Calculated properties

According to BEEF-vdW on rescaled rev-vdW-DF2 geometries, F in place of one W atom 3.1 Å below the W(100) surface (F relaxes off the site) (remark: the same calculation in rev-vdW-DF2 missed its lab check on pure metals) has a substitution energy ΔE_sub (F source: HF gas minus 0.5 H2, W sink: solid W) of 4.69 eV and a segregation energy relative to the equivalent site 4.6 Å below the surface (negative if this site is favored) of -0.52 eV.